Calculated properties

Within B2GP-PLYP-D3(BJ)//ωB97X-D3(BJ), the gas-phase ion-pair formation e⁻ + ZnH(OtBu) → ZnH⁻ + OtBu⁺ (rearranged) + e⁻ (remark: not checked against measurements) is found to have a thermochemical threshold energy at 0 K of 9.00 eV.
Within PBE0-D3(BJ)//ωB97X-D3(BJ), the gas-phase dissociative ionization e⁻ + PhNO2 → Ph + NO2⁺ + 2 e⁻ (parent molecule: nitrobenzene) is found to have a thermochemical threshold energy at 0 K of 12.72 eV.
Within ωB97M-V//ωB97X-D3(BJ), the gas-phase dissociative ionization e⁻ + Zr(NMe2)2(OH)2 → Zr(NMe2)(OH)2⁺ + NMe2 + 2 e⁻ (remark: not checked against measurements) is found to have a thermochemical threshold energy at 0 K of 9.51 eV.
Within ωB97M-V//ωB97X-D3(BJ), the gas-phase dissociative ionization e⁻ + Ir(O)H2 → IrH2 + O⁺ + 2 e⁻ (remark: not checked against measurements) is found to have a thermochemical threshold energy at 0 K of 18.20 eV.
Within B2GP-PLYP-D3(BJ)//ωB97X-D3(BJ), the HfF₃⁻ + NH₃⁺ ion-pair channel of gas-phase HfF₃(NH₃) under electron impact (remark: not checked against measurements) is found to have a thermochemical threshold energy at 0 K of 9.74 eV.
the gas-phase dissociative ionization e⁻ + ReOF5 → ReF5⁺ + O + 2 e⁻ was studied in r²SCAN-D4//ωB97X-D3(BJ) (remark: not checked against measurements), where its thermochemical threshold energy at 0 K equals 15.46 eV.
gas-phase S⁺ formation via e⁻ + IrS → Ir + S⁺ + 2e⁻ was studied in ωB97M-V//ωB97X-D3(BJ) (remark: not checked against measurements; includes a large, rough spin-orbit shift), where its thermochemical threshold energy at 0 K equals 14.44 eV.
the gas-phase dissociative ionization e⁻ + MoO2Cl2(AsH3) → MoO2Cl2⁺ + AsH3 + 2 e⁻ was studied in PBE0-D3(BJ)//ωB97X-D3(BJ) (remark: not checked against measurements), where its thermochemical threshold energy at 0 K equals 11.57 eV.